{"compound": "α-cristobalite SiO2(101) surface with a coverage of 4.9 F/nm²", "system": "etch step (*O)SiF3 + H2O(g) → *OH + SiF3(OH)(g) (H2O breaking the last Si-O back bond; once the site has reacted with 2 HF), supercell cross-section 1.63 nm²", "method": "rev-vdW-DF2//r²SCAN+rVV10", "remark": "not checked against measurements", "adsorption energy before reaction (negative if bound) [eV]": -0.52, "reaction energy (from the separated reactants to the separated products) [eV]": 0.18, "reaction energy (from the separated reactants to the separated products, at the best site found) [eV]": 0.12, "reaction energy (from the separated reactants to the adsorbed products, before desorption) [eV]": -0.38, "desorption energy of the gaseous product [eV]": 0.55}
{"compound": "clean (111) surface of copper", "system": "reaction Ru(EtCp)2 → C14H17Ru* + H* (by C-H scission; Ru(EtCp)2 = bis(ethylcyclopentadienyl)ruthenium) at a full inhibitor layer of 2,2,6,6-tetramethyl-3,5-heptanedione (enol) (bound by Hthd → C11H19O2* + ½ H2; 1.3 per nm²), less one molecule per cell,, simulation cell cross-section 1.48 nm²", "method": "rev-vdW-DF2//r²SCAN+rVV10", "remark": "not checked against measurements; no path to this product was searched; the inhibitors move aside, over an unknown barrier", "reaction energy (from the separated reactants to the adsorbed products) [eV]": -0.55}
{"compound": "a-InGaZnO4 model prepared by cooling at 270 K/ps", "system": "O atom (of a hydroxyl; neighbours Ga at 1.85 Å (which has 4 O), In at 2.21 Å (5 O); H at 0.967 Å; 0.97 Å from the defect) at interstitial H (charge +1; as a hydroxyl; nearest metals Ga at 2.5 Å, In at 2.7 Å, Zn at 3.0 Å, In at 3.2 Å and Ga at 3.6 Å)", "method": "LAK with a full core hole on r²SCAN geometries", "remark": "such values missed their lab check; a learned potential made the glass", "shift of the onset of the O K-edge absorption (relative to the same atom without the defect) [eV]": 2.51, "shift of the centroid of the O K-edge absorption (relative to the same atom without the defect) [eV]": 0.97}
{"compound": "dimerized Si(100) (2×1) with a monolayer of F, one on each dimer atom", "system": "surface Si atom (bonded to 3 Si, and to C of the adsorbate; 1.5 Å below the adsorbate-free surface's top heavy atom) beside reacted AlMe3 (split into C2H6AlF (with F from the slab, on F) and CH3 (on Si)), surface coverage 0.85 nm⁻²", "method": "r²SCAN on r²SCAN+rVV10 geometries", "remark": "other products may be lower", "Bader charge of Si (ground state) [e]": 0.84, "Bader charge of Si (with the core hole, counting its charge) [e]": -0.68}
{"compound": "amorphous Al2O3 with 7.2 OH/nm²", "system": "reaction [C4H12NSi]* + Mo(C6H6)2 → [C4H12NSi]Mo(C6H6)* + C6H6 at a full inhibitor layer of bis(dimethylamino)dimethylsilane (bound by SiMe2(NMe2)2 + H* → SiC4H12N* + C2H7N; 1.8 per nm²), simulation cell cross-section 1.11 nm²", "method": "rev-vdW-DF2//r²SCAN+rVV10", "remark": "not checked against measurements; a structure isn't fully relaxed; one patch of a glass that a learned potential made; the slab has a lower form", "reaction energy (from the separated reactants to the separated products) [eV]": 1.66}
{"compound": "AlMe3 adsorbed on β-Si3N4(0001) with 6.0 F and 6.0 NH per nm²", "system": "coverage 0.67 per nm², reacted: split into AlC2H6F (with F from the surface, unbound) and CH3 (on Si), 1 Al-C bond opened", "method": "ωB97M-V//r²SCAN+rVV10", "remark": "not checked against measurements; counts from the monomer, though the vapour can be largely dimers; other products may be lower", "reactive adsorption energy from the gas (negative if exothermic) [eV]": -0.98}
{"compound": "AlMe2(OiPr) adsorbed on bare AlN(10-10)", "system": "coverage 0.59 per nm², reacted: split into AlC4H10O (on Al and N) and CH3 (on Al), 1 Al-C bond opened", "method": "rev-vdW-DF2//r²SCAN+rVV10", "remark": "not checked against measurements; counts from the monomer, though the vapour can be largely dimers; other products may be lower", "reactive adsorption energy from the gas (negative if exothermic) [eV]": -4.18}
{"compound": "monoclinic HfO2(001) after amination, with 3.8 bridging NH2 and 3.8 bridging OH per nm²", "system": "etch step *Hf + *NH2 + HBr(g) → *Hf-Br + NH3(g) (HBr turning NH2 into NH3), 1.06 nm^2 surface supercell", "method": "ωB97M-V//r²SCAN+rVV10", "remark": "not checked against measurements; a better way to the gas may need less; no saddle was found; the surface is metastable, as it has a lower form", "overall barrier (largest rise from any state to a later one, desorption included) [eV]": 1.27}
{"compound": "reaction AlH(Cp)* → AlH* + (Cp)* on Al/Ir-terminated IrAl(110)", "method": "optB88-vdW//rev-vdW-DF2", "remark": "this method puts whole depositions too far uphill", "reaction energy (each species adsorbed separately) [eV]": 0.10}
{"compound": "Ru(0001), with a full layer of H in fcc hollows", "system": "C atom (in C5H9N2, which has no bond to the surface; bonded to H, C and N; one of 2 alike) of reacted 1,3-dimethylimidazol-2-ylidene (turned into C5H9N2 (with H from the slab, with no bond to the surface)), coverage 0.99 per nm²", "method": "RPBE ΔSCF on r²SCAN+rVV10 geometries", "remark": "not checked against measurements; other products may be lower; the hole is probably overscreened in this small cell; a charge-transfer final state, so the main line may lie higher", "core-level C 1s binding-energy shift (relative to C bonded to H, C and N in gaseous IMe, after adding the adsorbate-free surface's work function) [eV]": 0.42}
{"compound": "an O vacancy near the interface of Al2O3 on GaN(0001)", "system": "0.8 Å into the amorphous Al2O3 from interface 1, the Ga face, (0001), of GaN against Al2O3, total charge +1, reaction: H in the O vacancy → the vacancy + H on a nearby anion", "method": "HISS + transition-state theory with a kT/h prefactor", "remark": "one path at one site in one model; not checked against measurements", "log10 of the zero-point-corrected forward rate per second (at 125 °C)": -19.3, "log10 of the zero-point-corrected forward rate per second (at 400 °C)": -5.9}
{"compound": "gaseous SnOI2⁻", "system": "doublet, anion of: diiodooxotin", "method": "ωB97X-D3(BJ)", "harmonic wavenumber (mode 1 of 6 in ascending order) [cm-1]": 48, "harmonic wavenumber (mode 2 of 6 in ascending order) [cm-1]": 105, "harmonic wavenumber (mode 3 of 6 in ascending order) [cm-1]": 114, "harmonic wavenumber (mode 4 of 6 in ascending order) [cm-1]": 174, "harmonic wavenumber (mode 5 of 6 in ascending order) [cm-1]": 180, "harmonic wavenumber (mode 6 of 6 in ascending order) [cm-1]": 669}
{"compound": "gas-phase reaction HF + Si(OCH3)(OSiH3)3 → CH3OH + SiF(OSiH3)3", "system": "second reactant: a molecular model of a methoxy group; surface modeled: silica", "method": "ωB97X-D3(BJ)", "activation entropy at 298 K and 1 bar (from separated reactants, singlet path) [J/(mol K)]": -184.0, "zero-point contribution to the activation enthalpy (from separated reactants, singlet path) [kJ/mol]": 9.9}
{"compound": "amorphous InGaO_x (In/Ga = 3/1)", "system": "Ga atom (bonded to 5 O; 2.39 Å from the defect) at interstitial H (charge +1; as a hydroxyl; nearest metals Ga at 2.4 Å, In at 2.5 Å, Ga at 2.5 Å, In at 2.6 Å and In at 3.3 Å)", "method": "HSE06 on r²SCAN geometries", "remark": "such values missed their lab check; a learned potential made the glass", "quadrupole coupling C_Q of ⁷¹Ga [MHz]": 15.9}
{"compound": "freestanding (101)-oriented ZrO2 thin film 8 cation layers thick, cut from the ferroelectric orthorhombic Pca2_1 phase", "system": "polar axis along c, under +1.5% biaxial strain, 1 OH⁻ adsorbed on the positive surface and 1 H⁺ on the negative surface per 38 Å² cell", "method": "r²SCAN+rVV10", "remark": "the same calculation in HSE06 missed its lab check; sensitive to the arrangement of H; the k-mesh can miss a band edge", "ionisation energy (from the bulk band edge, polarization's positive face) [eV]": 7.42, "ionisation energy (from the bulk band edge, polarization's negative face) [eV]": 5.98}
{"compound": "the reaction CH3NH* → CH3N* + H* on Si-terminated tetragonal WSi2(112)", "method": "harmonic transition-state theory on rev-vdW-DF2", "remark": "this method missed its lab check on barriers; the surface itself rearranges", "log10 of the forward rate constant in s⁻¹ (200 °C)": -3.3, "log10 of the forward rate constant in s⁻¹ (300 °C)": -0.6, "log10 of the forward rate constant in s⁻¹ (400 °C)": 1.2, "log10 of the backward rate constant in s⁻¹ (300 °C, per site at unit coverages)": -1.2}
{"compound": "proton sitting on O at the 180° domain wall parallel to (100) in the polar orthorhombic Pca2₁ phase of Hf0.5Zr0.5O2", "system": "same sign of tetragonal distortion in both domains, no polar-layer offset, cations layered along [001], defect of charge +1 at fractional coordinates (0.25, 0.75, 0.25) of the paraelectric parent, 3-coordinated oxygen site, wall area 51 Å² per defect, oxygen stays within its cation tetrahedron as the wall moves", "method": "LDA on r²SCAN+rVV10 geometries", "remark": "not checked against measurements; depends on the cell's width", "barrier for the same area of wall without the defect [eV]": 0.293}
{"compound": "Si0.5Ge0.5(100)(2×1) surface with one hydrogen atom bonded to each end of every dimer", "system": "surface Si atom (bonded to Si and 2 Ge, and to Ru of the adsorbate; 0.2 Å above the adsorbate-free surface's top heavy atom) beside reacted (benzene)(1,3-cyclohexadiene)ruthenium (turned into C12H15Ru (with H from the slab, on Si)), surface coverage 0.82 nm⁻²", "method": "r²SCAN+rVV10", "remark": "one random arrangement of the alloy; other products may be lower", "bond length Si-Si [Å]": 2.40, "shortest bond length Si-Ge [Å]": 2.45, "longest bond length Si-Ge [Å]": 2.46, "bond length Si-Ru (to the adsorbate) [Å]": 2.33}
{"compound": "amorphous InGaZnO_x (In/Ga/Zn molar ratio 4/2/3)", "system": "O atom (bonded to 2 In, 1 Ga and 1 Zn; 3.17 Å from the defect) at an O vacancy (charge 0; the missing O was bonded to 1 In, 1 Ga and 2 Zn; nearest metals Ga at 1.7 Å, Zn at 1.9 Å, Zn at 2.0 Å, In at 2.9 Å and Ga at 3.2 Å)", "method": "DFT (r2SCAN)", "remark": "not checked against measurements; a learned potential made the glass; with the core hole its sign may differ", "initial-state O 1s binding-energy shift (relative to its element's mean in the defect-free film) [eV]": 0.81, "initial-state O 1s binding-energy shift (relative to the same atom without the defect) [eV]": 0.15}
{"compound": "amorphous InGaZnO_x (In/Ga/Zn molar ratio 1/4/1)", "system": "Ga atom (bonded to 4 O; 3.38 Å from the defect) at an O vacancy holding one H (charge +1; as H on metal; the missing O was bonded to 1 In and 2 Ga; nearest metals Zn at 2.0 Å, In at 2.3 Å, Ga at 2.7 Å, Ga at 3.1 Å and Ga at 3.4 Å)", "method": "LAK on r²SCAN geometries", "remark": "such values missed their lab check; a learned potential made the glass; includes a lasting rearrangement of the glass", "quadrupole coupling C_Q of ⁷¹Ga [MHz]": -10.2}